Q: What does DFT (r2SCAN) give for B2O6SiSr (space group R-3)?
A: The formation energy is -2.90 eV per atom.

Task: estimate the r²SCAN+SOC result for MgCd3S2Se2 (space group R3m) (+1% biaxial strain in the (0001) plane).
Answer: volume 21.2 Å³ per atom